Calculated properties

With transition-state theory on ωB97M-V//r2SCAN+rVV10, we obtain for (1,3-cyclohexadiene)(p-cymene)ruthenium adsorbed on a full inhibitor layer of (dimethylamino)trimethylsilane (bound by SiMe3(NMe2) + H* → SiC3H9* + C2H7N; 2.8 per nm²) on amorphous SiO$_{2}$ with 4.1 OH per 100 Å² of surface (1.45 nm² surface unit cell, gas-phase pressure of 10 Pa) (remark: not checked against measurements; one patch of a glass that a learned potential made; the slab has a lower form; with estimated vibrations) a base-10 logarithm of the equilibrium fractional coverage of the intact adsorbate at 250 °C, without reactions of -7.6.